First-principles data

compound	symmetry	theory	opposite-spin valence band edge below the VBM [eV]	energy separation between the spin-up and spin-down conduction band minima [eV]
C₃₀H₂₄Cl₂CuN₄O₂	P-1	r²SCAN+rVV10	0.61	0.02
C₁₂H₂₄CuN₁₀O₈	P-1	r²SCAN+rVV10	0.15	0.79